When lutetium indium bismuth oxide (Lu₂InBiO₆) (space group R3) is calculated with DFT-PBEsol, the θD from elastic constants is 340.2 K.
We ran DFT-PBEsol on ordered Ba₀.₅Ca₀.₅N₂ (space group C2) and found that its θD from elastic constants is 353.0 K.